compound & space group & case & theory & remark & result \\
\hline
scandium cobalt indium nitride (ScCo6InN2) & P4/mmm & - & RPBE & - & density of states within about 0.2 eV of the Fermi energy 0.569 states/eV per atom; electron spin polarization in an energy window around EF -21.68 %; maximum site-projected spin moment 0.969 μ_B \\
SbGaSe2Te & Cm & - & r2SCAN & - & density of states within about 0.2 eV of the Fermi energy 0.122 states/eV per atom \\
BiRuO3 & R3c & - & LDA (VWN) & - & density of states within about 0.2 eV of the Fermi energy 0.631 states/eV per atom \\
lithium niobium tantalum selenide (Li2NbTaSe6) & R-3 & - & PBE & - & density of states within about 0.2 eV of the Fermi energy 0.119 states/eV per atom \\
D022 Al3Ta & I4/mmm & +2% [110] uniaxial strain & rev-vdW-DF2 & - & density of states within about 0.2 eV of the Fermi energy 0.157 states/eV per atom; mean Fermi velocity ⟨vF⟩ 3.377 10⁵ m/s \\
TiSiN & I41md & -0.8% biaxial strain in the (001) plane & r2SCAN & - & density of states within about 0.2 eV of the Fermi energy 0.288 states/eV per atom; electron spin polarization in an energy window around EF 27.19 %; maximum site-projected spin moment 0.710 μ_B \\
silver oxide (AgO2) & Cmcm & - & LDA & - & density of states within about 0.2 eV of the Fermi energy 0.686 states/eV per atom \\
rhombohedral Sb & R-3m & under biaxial strain of +1% in the (0001) plane & PBE & doubtful & density of states within about 0.2 eV of the Fermi energy 0.084 states/eV per atom \\
MoVGeSi3 & Amm2 & - & vdW-DF & - & density of states within about 0.2 eV of the Fermi energy 0.390 states/eV per atom \\
hafnium zirconium nitride (Hf4ZrN5) & I4/mmm & +2% biaxial strain parallel to (001), zero out-of-plane strain & LAK & - & density of states within about 0.2 eV of the Fermi energy 0.314 states/eV per atom \\
B2 CdTm & - & - & PBEsol & - & density of states within about 0.2 eV of the Fermi energy 4.231 states/eV per atom; mean Fermi velocity ⟨vF⟩ 0.901 10⁵ m/s; electron spin polarization in an energy window around EF -85.17 %; maximum site-projected spin moment 1.281 μ_B \\
scandium titanium iron oxide (ScTi2FeO6) & R3 & - & PBEsol & - & density of states within about 0.2 eV of the Fermi energy 0.376 states/eV per atom; electron spin polarization in an energy window around EF -99.47 %; maximum site-projected spin moment 3.405 μ_B \\
NbSSe & P6_3mc & - & PBE+D3(BJ) & - & density of states within about 0.2 eV of the Fermi energy 0.905 states/eV per atom \\
rutile WO2 & P42/mnm & - & LDA & - & density of states within about 0.2 eV of the Fermi energy 0.242 states/eV per atom \\
TiTaRu2 intermetallic & P4/mmm & P = 4 GPa & PBE & - & density of states within about 0.2 eV of the Fermi energy 0.799 states/eV per atom; mean Fermi velocity ⟨vF⟩ 3.071 10⁵ m/s \\
MoP & P-6m2 & -2.4% biaxial strain in the (0001) plane & LDA & - & density of states within about 0.2 eV of the Fermi energy 0.334 states/eV per atom; mean Fermi velocity ⟨vF⟩ 7.084 10⁵ m/s; E_strain 21.61 meV atom⁻¹; average in-plane stress (σxx + σyy)/2 (tensile > 0) -10.67 GPa \\
tantalum niobium carbide (TaNbC2) & P4/mmm & - & PBE & - & density of states within about 0.2 eV of the Fermi energy 0.338 states/eV per atom; mean Fermi velocity ⟨vF⟩ 8.460 10⁵ m/s; direction-averaged ωp 7.647 eV; bare in-plane plasma frequency ωp,ab 7.609 eV; c-axis Drude plasma frequency 7.722 eV; direction-averaged ρλ 7.275 10⁻¹⁶ Ω m² \\
Si5CGe4 & R3m & +2% biaxial strain in the (0001) plane & PBEsol & - & density of states within about 0.2 eV of the Fermi energy 0.080 states/eV per atom; E_strain 8.752 meV atom⁻¹; average in-plane stress (σxx + σyy)/2 (tensile > 0) 3.645 GPa \\
tantalum tungsten sulfide (TaWS4) & P-6m2 & - & LDA & - & density of states within about 0.2 eV of the Fermi energy 0.390 states/eV per atom \\
hafnium niobium tungsten carbide (HfNbWC3) & P3m1 & with the lattice vectors of TaNbWC3 & PBEsol & - & density of states within about 0.2 eV of the Fermi energy 0.333 states/eV per atom \\
lanthanum cobalt hafnium oxide (La2CoHfO6) & Fm-3m & - & PBE & not the ground state; doubtful: the run may have ended in a false, metastable or unconverged electronic or spin state & density of states within about 0.2 eV of the Fermi energy 0.548 states/eV per atom; electron spin polarization in an energy window around EF -83.13 %; maximum site-projected spin moment 2.491 μ_B \\
tungsten titanium oxide (WTiO4) & Cmmm & - & rVV10 & - & density of states within about 0.2 eV of the Fermi energy 0.594 states/eV per atom \\
Fe2Co2PdNi intermetallic & P4/mmm & - & TPSS & - & density of states within about 0.2 eV of the Fermi energy 0.834 states/eV per atom; electron spin polarization in an energy window around EF -66.68 %; maximum site-projected spin moment 2.780 μ_B \\
NbWSiGe & Pmm2 & - & PBEsol & - & density of states within about 0.2 eV of the Fermi energy 0.508 states/eV per atom \\
lead hafnium niobium oxide (Pb2HfNbO6) & P4/mmm & +1.5% biaxial strain parallel to (001), zero out-of-plane strain & PBEsol & - & density of states within about 0.2 eV of the Fermi energy 0.379 states/eV per atom; average in-plane stress (σxx + σyy)/2 (tensile > 0) 6.113 GPa \\
BaSrFeBiO6 & F-43m & +3.6% biaxial strain in the (001) plane, other dimensions held & PBEsol & not the ground state; doubtful & density of states within about 0.2 eV of the Fermi energy 0.059 states/eV per atom; electron spin polarization in an energy window around EF -37.63 %; E_strain 31.47 meV atom⁻¹ \\
titanium tin selenide (TiSnSe4) & - & sheet & PBE & doubtful & density of states within about 0.2 eV of the Fermi energy 0.226 states/eV per atom \\
TiWAl2 intermetallic & Pmmm & +4.5% shear, axes [001] and [010] & rev-vdW-DF2 & - & density of states within about 0.2 eV of the Fermi energy 0.528 states/eV per atom; mean Fermi velocity ⟨vF⟩ 4.126 10⁵ m/s \\
ZrMoN2 & P-6m2 & - & PBEsol & - & density of states within about 0.2 eV of the Fermi energy 0.543 states/eV per atom; mean Fermi velocity ⟨vF⟩ 2.469 10⁵ m/s \\
SiAl2 & I4/mmm & - & PBEsol & - & density of states within about 0.2 eV of the Fermi energy 0.406 states/eV per atom \\
B2 AlCo & - & P = 5 GPa & BLYP & - & density of states within about 0.2 eV of the Fermi energy 0.450 states/eV per atom \\
Al & Fm-3m & at 4.5 GPa & PBE+D3 & - & density of states within about 0.2 eV of the Fermi energy 0.354 states/eV per atom; mean Fermi velocity ⟨vF⟩ 14.98 10⁵ m/s \\